DFT results

Q: What does WC give for rhombohedral ordered Mg0.5Hg0.5S (R-3m) (+1% biaxial strain in the (0001) plane)?
A: The energy relative to the unstrained cell is 1.136 meV/atom and the mean in-plane stress, positive in tension is 0.747 GPa.

Q: What does PET-MAD-S 1.6 (machine-learned potential) give for rhombohedral Pb2CdSn2S5 (R-3m) (+0.75% biaxial strain in the (0001) plane)?
A: The energy relative to the unstrained cell is 0.694 meV/atom and the mean in-plane stress, positive in tension is 0.598 GPa.

Q: What does WC give for zinc-blende CdSe (F-43m) (-2.4% uniaxial strain along [111])?
A: The energy relative to the unstrained cell is 3.444 meV/atom and the uniaxial stress, positive in tension is -1.331 GPa.

Q: What does vdW-DF2 give for Tl2ZrF6 (P-3m1) (+3% biaxial strain in the (0001) plane)?
A: The energy relative to the unstrained cell is 5.284 meV/atom and the mean in-plane stress, positive in tension is 1.511 GPa.

Q: What does MACE-MPA-0+D3(BJ) (machine-learned potential) give for beta-BeO (+4.5% uniaxial strain along [100], other dimensions held)?
A: The energy relative to the unstrained cell is 14.89 meV/atom and the uniaxial stress, positive in tension is 14.44 GPa.

Task: estimate the r2SCAN-L result for Mg2GeO4 (Fd-3m) (+1.2% uniaxial strain along [001]).
Answer: energy relative to the unstrained cell -0.044 meV/atom and uniaxial stress, positive in tension 2.519 GPa

Task: estimate the r2SCAN+D3(BJ) result for monoclinic KLa2NbO6 (C2/m) (+3% biaxial strain in the (010) plane).
Answer: energy relative to the unstrained cell 17.03 meV/atom and mean in-plane stress, positive in tension 5.419 GPa

Task: estimate the optB86b-vdW+U result for chalcopyrite CuAlTe2 (-0.8% biaxial strain in the (001) plane).
Answer: energy relative to the unstrained cell 0.688 meV/atom and mean in-plane stress, positive in tension -0.503 GPa

Q: What does DFT (PBEsol) give for hexagonal BaBr2 (P-62m) (-3% uniaxial strain along [1-100])?
A: The energy relative to the unstrained cell is 3.015 meV/atom and the uniaxial stress, positive in tension is -0.983 GPa.

Q: What does r2SCAN meta-GGA give for Si (C2/m) (+2% uniaxial strain along [100])?
A: The energy relative to the unstrained cell is 3.371 meV/atom and the uniaxial stress, positive in tension is 2.604 GPa.

Task: estimate the r2SCAN+D3(BJ) result for rhombohedral InS (R3m) (-1.2% biaxial strain in the (0001) plane).
Answer: energy relative to the unstrained cell 2.560 meV/atom and mean in-plane stress, positive in tension -1.273 GPa

Q: What does MACE-MPA-0 (machine-learned potential) give for FeB-type HfSi (+0.5% biaxial strain in the (100) plane)?
A: The energy relative to the unstrained cell is 0.795 meV/atom and the mean in-plane stress, positive in tension is 1.480 GPa.

Q: What does SevenNet-l3i5+D3(BJ) (machine-learned potential) give for orthorhombic Ag2O3 (Fdd2) (-1.5% uniaxial strain along [001])?
A: The energy relative to the unstrained cell is 0.393 meV/atom and the uniaxial stress, positive in tension is -0.682 GPa.

Q: What does DFT-LDA give for β-Mg2Si (+1.5% shear strain between [001] and [110])?
A: The energy relative to the unstrained cell is 0.722 meV/atom and the shear stress is 0.732 GPa.

Task: estimate the r2SCAN meta-GGA result for monoclinic Ta2WO8 (Cm) (+2.25% biaxial strain in the (001) plane).
Answer: energy relative to the unstrained cell 22.65 meV/atom and mean in-plane stress, positive in tension 11.47 GPa

Q: What does PET-OMat-S (machine-learned potential) give for orthorhombic ScHf4Ti (Amm2) (+2.4% biaxial strain in the (100) plane)?
A: The energy relative to the unstrained cell is 15.48 meV/atom and the mean in-plane stress, positive in tension is 4.516 GPa.